{"compound": "acetic acid on clean Cu(110)", "system": "molecularly adsorbed at 0.93 per nm²", "method": "r2SCAN+rVV10", "E_def(surface) [eV]": 0.03, "E(adsorbate in adsorbed geometry) − E(relaxed free adsorbate) [eV]": 0.08, "adsorbate-surface interaction energy relative to the deformed fragments [eV]": -1.04, "Ec^nl contribution to E_ads [eV]": -0.25}
{"compound": "CF2 adsorbed on GaN(0001), with three Cl for every four top Ga atoms", "system": "coverage 0.95 per nm², intact", "method": "r2SCAN+rVV10", "remark": "the slab has an unscreened polarization field; a bond of the surface opens", "E_def(surface) [eV]": 1.33, "E(adsorbate in adsorbed geometry) − E(relaxed free adsorbate) [eV]": 0.09, "adsorbate-surface interaction energy relative to the deformed fragments [eV]": -2.39, "Ec^nl contribution to E_ads [eV]": -0.25, "ΔZPE_ads [eV]": 0.10, "highest normal-mode wavenumber of the adsorbate in the harmonic approximation [cm⁻¹]": 1217}
{"compound": "SiMe3(NMe2) adsorbed on fluorinated monoclinic ZrO2(001), with 7.5 bridging F per nm²", "system": "coverage 0.93 per nm², intact", "method": "r2SCAN+rVV10", "E_def(surface) [eV]": 0.35, "E(adsorbate in adsorbed geometry) − E(relaxed free adsorbate) [eV]": 0.33, "adsorbate-surface interaction energy relative to the deformed fragments [eV]": -1.92, "Ec^nl contribution to E_ads [eV]": -0.55}
{"compound": "CF on clean monoclinic HfO₂(1̄11)", "system": "molecularly adsorbed at 0.76 per nm²", "method": "r2SCAN+rVV10", "remark": "at best metastable, as a reacted form is lower in r2SCAN+rVV10; a bond of the surface opens", "E_def(surface) [eV]": 1.33, "E(adsorbate in adsorbed geometry) − E(relaxed free adsorbate) [eV]": 0.10, "adsorbate-surface interaction energy relative to the deformed fragments [eV]": -4.08, "Ec^nl contribution to E_ads [eV]": -0.14, "ΔZPE_ads [eV]": 0.11, "highest normal-mode wavenumber of the adsorbate in the harmonic approximation [cm⁻¹]": 1173}
{"compound": "SiHCl₃ adsorbed on Ge(100)-(2×1) with one OH and one H per dimer, all OH on the same side of the row", "system": "molecularly adsorbed at 0.78 per nm²", "method": "r2SCAN+rVV10", "remark": "at best metastable, as a reacted form is lower in r2SCAN+rVV10", "E_def(surface) [eV]": 0.22, "E(adsorbate in adsorbed geometry) − E(relaxed free adsorbate) [eV]": 0.98, "adsorbate-surface interaction energy relative to the deformed fragments [eV]": -1.72, "Ec^nl contribution to E_ads [eV]": -0.37, "ΔZPE_ads [eV]": 0.02, "highest normal-mode wavenumber of the adsorbate in the harmonic approximation [cm⁻¹]": 2247}
{"compound": "EtSH adsorbed on 4H-SiC(000-1), with one H on each top C atom", "system": "molecularly adsorbed at 1.02 per nm²", "method": "r2SCAN+rVV10", "E_def(surface) [eV]": 0.00, "E(adsorbate in adsorbed geometry) − E(relaxed free adsorbate) [eV]": 0.00, "adsorbate-surface interaction energy relative to the deformed fragments [eV]": -0.30, "Ec^nl contribution to E_ads [eV]": -0.22}
{"compound": "benzenamine adsorbed on clean GaSb(110)", "system": "molecularly adsorbed at 0.63 per nm²", "method": "r2SCAN+rVV10", "E_def(surface) [eV]": 0.15, "E(adsorbate in adsorbed geometry) − E(relaxed free adsorbate) [eV]": 0.06, "adsorbate-surface interaction energy relative to the deformed fragments [eV]": -1.43, "Ec^nl contribution to E_ads [eV]": -0.30}
{"compound": "Ta(NtBu)(NEt2)3 adsorbed on Si0.5Ge0.5(100), with OH on each dimer's Si and H on its Ge, on alternate sides of the row", "system": "molecularly adsorbed at 0.41 per nm²", "method": "r2SCAN+rVV10", "remark": "one random arrangement of the alloy", "E_def(surface) [eV]": 0.22, "E(adsorbate in adsorbed geometry) − E(relaxed free adsorbate) [eV]": 0.22, "adsorbate-surface interaction energy relative to the deformed fragments [eV]": -1.58, "Ec^nl contribution to E_ads [eV]": -0.71}
{"compound": "adsorption of NF₃ on bare hexagonal La₂O₃(0001)", "system": "molecularly adsorbed at 0.83 per nm²", "method": "r2SCAN+rVV10", "remark": "at best metastable, as a reacted form is lower in r2SCAN+rVV10", "E_def(surface) [eV]": 0.00, "E(adsorbate in adsorbed geometry) − E(relaxed free adsorbate) [eV]": 0.00, "adsorbate-surface interaction energy relative to the deformed fragments [eV]": -0.33, "Ec^nl contribution to E_ads [eV]": -0.16, "ΔZPE_ads [eV]": 0.02, "highest normal-mode wavenumber of the adsorbate in the harmonic approximation [cm⁻¹]": 1055}
{"compound": "Zr(NMe2)4 adsorbed on a free monolayer of h-BN", "system": "coverage 0.74 per nm², intact", "method": "r2SCAN+rVV10", "E_def(surface) [eV]": 0.01, "E(adsorbate in adsorbed geometry) − E(relaxed free adsorbate) [eV]": 0.20, "adsorbate-surface interaction energy relative to the deformed fragments [eV]": -0.89, "Ec^nl contribution to E_ads [eV]": -0.61}
{"compound": "PH₃ adsorbed on α-cristobalite SiO₂(101) with 4.9 Cl per nm²", "system": "molecularly adsorbed at 0.61 per nm²", "method": "r2SCAN+rVV10", "E_def(surface) [eV]": 0.01, "E(adsorbate in adsorbed geometry) − E(relaxed free adsorbate) [eV]": 0.00, "adsorbate-surface interaction energy relative to the deformed fragments [eV]": -0.23, "Ec^nl contribution to E_ads [eV]": -0.15, "ΔZPE_ads [eV]": 0.04, "highest normal-mode wavenumber of the adsorbate in the harmonic approximation [cm⁻¹]": 2406}
{"compound": "AsH₃ + bare wurtzite ZnO(101̄0) system", "system": "molecularly adsorbed at 0.75 per nm²", "method": "r2SCAN+rVV10", "E_def(surface) [eV]": 0.21, "E(adsorbate in adsorbed geometry) − E(relaxed free adsorbate) [eV]": 0.09, "adsorbate-surface interaction energy relative to the deformed fragments [eV]": -1.18, "Ec^nl contribution to E_ads [eV]": -0.19, "ΔZPE_ads [eV]": 0.07, "highest normal-mode wavenumber of the adsorbate in the harmonic approximation [cm⁻¹]": 2295}